corundum (alumina), Cu<sub>i</sub>-N<sub>O</sub> pair, charge state 0
functional: r²SCAN
remark: such values missed their lab check
initial-state O 1s core-level shift ΔE<sub>B</sub> with respect to the perfect crystal for the atom at 2.3 Å from the defect centre: 0.20 eV
initial-state O 1s core-level binding energy shift relative to the pristine crystal, averaged over 2 atoms at 2.4 Å from the defect center (lower value of 2 inequivalent site types at that distance): 0.12 eV
initial-state ΔE<sub>B</sub>(O 1s) w.r.t. perfect crystal (one atom at r = 2.4 Å from defect center, higher-valued of 2 site types at this r): 0.20 eV
initial-state ΔE<sub>B</sub>(O 1s), defective minus perfect crystal, for a single atom 2.8 Å from the defect centre (lower signed value of 2 site types there): -0.21 eV
initial-state ΔE<sub>B</sub>(O 1s) w.r.t. perfect crystal (one atom at r = 2.8 Å from defect center, higher-valued of 2 site types at this r): -0.12 eV
initial-state O 1s core-level shift ΔE<sub>B</sub> with respect to the perfect crystal for the atom at 3.0 Å from the defect centre: 0.02 eV

HZO (HfZrO<sub>4</sub>) [Pc], Sc<sub>Hf</sub>-F<sub>O</sub> pair, polar o-phase, (001) planes stacked Hf/Zr/Hf/Zr, q = 0, O site with 2 × d(Hf–O) of 2.04–2.13 Å and 1 × d(Zr–O) of 2.17 Å
functional: r²SCAN
remark: such values missed their lab check
initial-state O 1s core-level shift ΔE<sub>B</sub> with respect to the perfect crystal for the atom at 2.2 Å from the defect centre: -0.14 eV
initial-state O 1s core-level shift ΔE<sub>B</sub> with respect to the perfect crystal for the atom at 2.3 Å from the defect centre: -0.15 eV
initial-state O 1s core-level shift ΔE<sub>B</sub> with respect to the perfect crystal for the atom at 2.4 Å from the defect centre: -0.16 eV
initial-state O 1s core-level shift ΔE<sub>B</sub> with respect to the perfect crystal for the atom at 2.6 Å from the defect centre: -0.18 eV
initial-state O 1s core-level shift ΔE<sub>B</sub> with respect to the perfect crystal for the atom at 2.8 Å from the defect centre: -0.21 eV
initial-state O 1s core-level shift ΔE<sub>B</sub> with respect to the perfect crystal for the atom at 2.9 Å from the defect centre: 0.02 eV

beta-gallium oxide [C2/m], V<sub>O</sub>-Ca<sub>Ga</sub> pair, charge -1, O position with CN 3 and d(O–Ga) = 1.84–1.94 Å, plus Ga position with CN 6 and d(Ga–O) = 1.94–2.07 Å
functional: r²SCAN
remark: such values missed their lab check
initial-state contribution to the O 1s XPS binding-energy shift from the pristine crystal, averaged over 2 atoms 3.6 Å from the defect centre: -0.41 eV
initial-state contribution to the O 1s XPS binding-energy shift from the pristine crystal, averaged over 2 atoms 3.7 Å from the defect centre: -0.41 eV

A-type lanthanum oxide, V<sub>O</sub>-Ge<sub>La</sub> pair, charge state +3, on the O site with 6 La neighbors at 2.73 Å and the O site with 4 La neighbors at 2.37–2.45 Å
functional: r²SCAN
remark: such values missed their lab check
initial-state O 1s core-level shift ΔE<sub>B</sub> with respect to the perfect crystal for the atom at 4.7 Å from the defect centre: 1.22 eV
initial-state O 1s core-level shift ΔE<sub>B</sub> with respect to the perfect crystal for the atom at 5.0 Å from the defect centre: 0.38 eV
initial-state O 1s core-level shift ΔE<sub>B</sub> with respect to the perfect crystal for the atom at 5.2 Å from the defect centre: 0.47 eV

m-zirconia, V<sub>O</sub>-Y<sub>Zr</sub> pair, -1 charge state, on the oxygen site with 3 zirconium neighbors between 2.05 and 2.16 Å
functional: r²SCAN
remark: such values missed their lab check
initial-state O 1s core-level shift ΔE<sub>B</sub> with respect to the perfect crystal for the atom at 3.3 Å from the defect centre: -0.14 eV
initial-state ΔE<sub>B</sub>(O 1s), defective minus perfect crystal, for a single atom 3.4 Å from the defect centre (lower signed value of 2 site types there): -0.26 eV
initial-state ΔE<sub>B</sub>(O 1s) w.r.t. perfect crystal (one atom at r = 3.4 Å from defect center, higher-valued of 2 site types at this r): -0.18 eV
initial-state O 1s core-level shift ΔE<sub>B</sub> with respect to the perfect crystal for the atom at 3.5 Å from the defect centre: -0.06 eV
initial-state contribution to the O 1s XPS binding-energy shift from the pristine crystal, averaged over 2 atoms 3.6 Å from the defect centre: -0.11 eV

monoclinic hafnium oxide [P2<sub>1</sub>/c], Ta<sub>Hf</sub>-Sr<sub>Hf</sub> pair, charge state -1
functional: r²SCAN
remark: such values missed their lab check
initial-state O 1s core-level shift ΔE<sub>B</sub> with respect to the perfect crystal for the atom at 3.2 Å from the defect centre: -0.36 eV
initial-state O 1s core-level shift ΔE<sub>B</sub> with respect to the perfect crystal for the atom at 3.3 Å from the defect centre: -0.60 eV
initial-state O 1s core-level shift ΔE<sub>B</sub> with respect to the perfect crystal for the atom at 3.4 Å from the defect centre: 0.03 eV
initial-state O 1s core-level shift ΔE<sub>B</sub> with respect to the perfect crystal for the atom at 3.6 Å from the defect centre: -0.64 eV
initial-state O 1s core-level shift ΔE<sub>B</sub> with respect to the perfect crystal for the atom at 3.8 Å from the defect centre: 0.13 eV
initial-state O 1s core-level shift ΔE<sub>B</sub> with respect to the perfect crystal for the atom at 4.0 Å from the defect centre: -0.66 eV

ZrSiO4 [I41/amd], N on O's site next to P on Si's site, charge -2
functional: r²SCAN
remark: such values missed their lab check
initial-state contribution to the O 1s XPS binding-energy shift from the pristine crystal, averaged over 2 atoms 1.9 Å from the defect centre: -0.26 eV
initial-state O 1s core-level shift ΔE<sub>B</sub> with respect to the perfect crystal for the atom at 2.3 Å from the defect centre: -2.16 eV
initial-state Si 2p core-level shift ΔE<sub>B</sub> with respect to the perfect crystal for the atom at 2.9 Å from the defect centre: -0.64 eV
initial-state contribution to the O 1s XPS binding-energy shift from the pristine crystal, averaged over 2 atoms 3.1 Å from the defect centre: -0.84 eV
initial-state O 1s core-level binding energy shift relative to the pristine crystal, averaged over 2 atoms at 3.3 Å from the defect center (lower value of 2 inequivalent site types at that distance): -0.67 eV
initial-state ΔE<sub>B</sub>(O 1s) w.r.t. perfect crystal (one atom at r = 3.3 Å from defect center, higher-valued of 2 site types at this r): -0.63 eV